## ordered MgSe₀.₂₅Te₀.₇₅ (R3m)
PBE0-1/3 results
calculated largest spacing between adjacent energy levels near the Fermi level: 3.980 eV
calculated electronic gap between occupied and empty levels: 3.980 eV

## Na₃NbS₂Se₂ (Fmm2), Se_Nb[0], 32-atom cell
PBE0-1/3 results
remark: doubtful
calculated largest spacing between adjacent energy levels near the Fermi level: 2.283 eV

## FrNiBr₃ (P6₃/mmc), Ni_Br[0], 30-atom cell
hybrid DFT (HSE06) results
remark: doubtful
calculated largest spacing between adjacent energy levels near the Fermi level: 1.711 eV

## TaCoGe (F4̄3m), Ru_Co, 1 in 8
r2SCAN+rVV10 results
calculated largest spacing between adjacent energy levels near the Fermi level: 1.023 eV
calculated electronic gap between occupied and empty levels: 0.000 eV

## AgBiSBr₂ (Cmcm), Bi_Ag[0], 30-atom cell
N12 results
calculated largest spacing between adjacent energy levels near the Fermi level: 0.687 eV
calculated electronic gap between occupied and empty levels: 0.000 eV

## Cd₃SSeTe (P6₃mc)
B3PW91 results
calculated largest spacing between adjacent energy levels near the Fermi level: 1.262 eV
calculated electronic gap between occupied and empty levels: 1.262 eV

## α-SrSiO3 (C2/c)
r2SCAN0 results
calculated largest spacing between adjacent energy levels near the Fermi level: 7.545 eV
calculated electronic gap between occupied and empty levels: 7.545 eV

## Rb2ZrClBr5 (I4mm)
DFT (r2SCAN) results
calculated largest spacing between adjacent energy levels near the Fermi level: 3.092 eV
calculated electronic gap between occupied and empty levels: 3.092 eV